Simulation summary

- Ni4Cu5Sn3 (P3m1), +1% isotropic strain within the (11-20) plane: DFT (r2SCAN) volume 13.4 Å³ per atom
- W2PtCo2Si4 (P3m1): hybrid DFT (HSE06) calculated band gap 0.00 eV
- Ni5AgCu4Al2 (Cm): DFT (r2SCAN) density of states within about 0.4 eV of the Fermi level 0.489 states/eV per atom
- AgAl2Te4 (P-42m): MACE-MPA-0 (machine-learned potential) formation energy -0.35 eV per atom
- PdCo4 (C2/m): DFT-PBEsol density of states within about 0.2 eV of the Fermi level 1.025 states/eV per atom, spin polarisation near the Fermi level -72.08 %, largest spin moment on one atom 1.705 μB
- Rb3CrO8 (I-42m): DFT-PBEsol volume 15.6 Å³ per atom
- NbCoNO (P4/nmm): hybrid DFT (HSE06) calculated band gap 0.00 eV
- C2H6Se6 (P2_1/c), under 2 GPa: rVV10 volume 16.2 Å³ per atom
- LaPd2Al2 (P4/nmm), +1.5% isotropic strain within the (001) plane: optPBE-vdW (remark: doubtful) density of states within about 0.2 eV of the Fermi level 0.663 states/eV per atom
- Ni3CuInBi (P-6m2): DFT-PBEsol (remark: without LO-TO splitting) highest zone-center phonon frequency 218 cm⁻¹
- elemental sulfur (C2/c), strained +4.5% in shear between [010] and [001]: r²SCAN+D3(BJ) (remark: doubtful) mean electron effective mass 0.48 electron masses
- Ag3ZrSe4 (Amm2): DFT (r2SCAN) (remark: doubtful: it includes the strain energy of another functional's geometry) energy relative to the Fmm2 order 19.09 meV/atom
- TiSiP (P4/nmm), +1.5% strain applied along the [110] axis: WC density of states within about 0.2 eV of the Fermi level 0.368 states/eV per atom
- MoPd8 (I4/mmm): hybrid DFT (HSE06) calculated band gap 0.00 eV
- Nb4Mn4Ru4Al3Ga (P-43m): hybrid DFT (HSE06) largest spin moment on one atom 1.417 μB
- Ag5Cu3 (I4mm), -3% uniaxial strain along [100], other dimensions held: DFT (r2SCAN) density of states within about 0.2 eV of the Fermi level 0.243 states/eV per atom, energy relative to the unstrained cell 6.972 meV/atom, uniaxial stress, positive in tension -5.097 GPa
- Ba2Bi2Se7 (Imma): DFT (r2SCAN) formation energy -0.90 eV per atom
- Hf2Ti2In (Pmmm), +1% biaxial strain in the (001) plane: DFT-PBEsol calculated band gap 0.00 eV
- Co3Ag7 (C2/m): EAM (force field) bulk modulus 132 GPa
- SnCu2Zn3O6 (P31m): DFT-PBEsol volume 12.4 Å³ per atom
- LaNiSnSi (Cmcm): SevenNet-0 (machine-learned potential) formation energy -0.75 eV per atom
- TaCr2BC (Pmc2_1): hybrid DFT (HSE06) calculated band gap 0.00 eV
- Fe4CoPt3 (P4/mmm), lattice fixed to that of Fe4CoNi3: DFT-PBEsol mean distance to the nearest neighbour 2.415 Å, mean distance from the Pt site to its 12 nearest neighbours 2.517 Å
- SrCaLu4O8 (Amm2): SevenNet-l3i5 (machine-learned potential) shear modulus (Hill average) 61.33 GPa, Young's modulus (Hill average) 158.2 GPa, Poisson's ratio (Hill average) 0.290, longitudinal speed of sound in a polycrystal 5.033 km/s, transverse speed of sound in a polycrystal 2.739 km/s, elastic Debye temperature 378.7 K
- BaSr2Mg3O6 (C2): r²SCAN+rVV10 volume 15.7 Å³ per atom
- ZrTaTi6 (Amm2): DFT (r2SCAN) volume 18.1 Å³ per atom
- AgCuIn (I4/mmm): DFT-PBEsol volume 17.5 Å³ per atom
- Pr2CuN3 (Immm): PBEsol+U net magnetic moment 0.59 μB per atom
- NbPdSi (Pnma), +2.4% isotropic strain within the (010) plane: PET-OMAD-S (machine-learned potential) energy relative to the unstrained cell 9.639 meV/atom, mean in-plane stress, positive in tension 5.152 GPa
- ZnFe2CrO6 (R3): vdW-DF-cx net magnetic moment 0.40 μB per atom
- IrPtNi2Al4 (I4mm): DFT-PBEsol density of states within about 0.2 eV of the Fermi level 0.452 states/eV per atom, shear modulus (Hill average) 61.66 GPa, Young's modulus (Hill average) 167.3 GPa, elastic constant C11 305.1 GPa, elastic constant C12 100.6 GPa, elastic constant C13 179.7 GPa
- Rh3Ag2 (R-3m), lattice fixed to that of Rh3Pd2: DFT-PBEsol density of states within about 0.2 eV of the Fermi level 1.057 states/eV per atom